a-HfO₂ (6.7 OH/nm²), Ti atom (bonded to 4 O, and to 2 O of the surface) of intact adsorbed Ti(OMe)4, θ = 0.84 nm⁻² | r2SCAN ΔSCF on r2SCAN+rVV10 geometries (remark: not checked against measurements; one small patch, and a learned potential made the glass; a bond of the surface opens; less sure for a transition metal in a compound) | initial-state part of the Ti 2p3/2 shift (relative to Ti bonded to 4 O in gaseous Ti(OMe)4) 1.21 eV